tin telluride SnTe3 (P4/mmm) by G0W0 from r2SCAN -> inelastic lifetime τ of 2 eV electrons in the G0W0 approximation 6.6 fs, inelastic mean free path of electrons at 2 eV from one-shot GW 8.3 nm, inelastic mean free path of electrons at 5 eV from one-shot GW 2.6 nm, G0W0 quasiparticle lifetime of holes 2 eV below the Fermi level 10.0 fs, hot-hole inelastic mean free path λ_h at 2 eV from one-shot GW 8.9 nm
disilicon tritelluride (P-31m) by r2SCAN+D4 -> bulk elastic modulus 29 GPa
strontium neodymium titanium oxide SrNd3Ti4O12 (Pm), double counting: following, bands: r2scan, kelvin: 600, wavelength: 5000 by r2SCAN+DMFT at 600 K with no U on the anions, paramagnetic, from the conductivity under 0.5 eV -> DMFT plasma energy from the partial conductivity sum rule with a cutoff of 0.5 eV 2.46 eV
beta-elemental mercury by vdW-DF-cx -> magnetic moment per atom 0.00 Bohr magnetons per atom
thallium titanium oxide Tl6Ti2O7 (C2/m) by r2SCAN+rVV10 -> magnetic moment per atom 0.00 Bohr magnetons per atom
manganese iron oxide MnFe3O4 (P-1) by r2SCAN+U -> enthalpy of formation -1.56 eV per atom
titanium niobium telluride TiNbTe4 (P2/c) by r2SCAN+rVV10 -> cell volume per atom 27.6 Å³/atom
PbBiTe4 (P-3m1) by DFT-r2SCAN -> magnetic moment per atom 0.00 Bohr magnetons per atom
barium titanium vanadium oxide BaTiV2O6 (Cmc2_1) by r2SCAN+U -> theoretical minimum direct energy gap 1.25 eV
strontium zincate (Pnma), temperature: 300 by Boltzmann equation in r2SCAN -> average lattice thermal conductivity at 300 K (r2SCAN) 5.17 W m-1 K-1, lowest directional κ_L at 300 K (r2SCAN, phonon BTE) 3.91 W m-1 K-1, κ_ph anisotropy ratio (max/min, 300 K, r2SCAN-BTE) 1.63, mode-averaged phonon linewidth normalized by frequency at 300 K with the r2SCAN meta-GGA 2.7 %, off-diagonal share of the lattice thermal conductivity at 300 K from r2SCAN Boltzmann transport 6.33 %
thallium vanadium oxide Tl2V3O7 (P31c), temperature: 300 by r2SCAN+U (remark: without scattering by spins) -> largest eigenvalue of κ_lat (r2SCAN+U, phonon BTE, T = 300 K) 1.25 W m-1 K-1, average κ_L at 300 K without isotope scattering (r2SCAN+U, phonon BTE) 0.65 W m-1 K-1, κ_L along a at 300 K (BTE, r2SCAN+U) 0.35 W m-1 K-1, b-axis κ_L at 300 K from the phonon BTE with r2SCAN+U 0.35 W m-1 K-1, c-axis lattice thermal conductivity at 300 K from the Boltzmann transport equation with r2SCAN+U 1.25 W m-1 K-1
potassium magnesium bromide KMgBr3 (Pnma) by r2SCAN+rVV10 -> enthalpy of formation -1.81 eV per atom